cubic rocksalt (B1) AlN with 4.17% lanthanum substitution on the cation sublattice, zero pressure, one Al46La2N48 SQS; r²SCAN+rVV10; ECN(Al) 5.8; mean bond distance of Al to its bonded neighbours 2.037 Å; ECN(La) 6.0; mean bond distance of La to its bonded neighbours 2.292 Å; ECN(N) 5.7; mean bond distance of N to its bonded neighbours 2.042 Å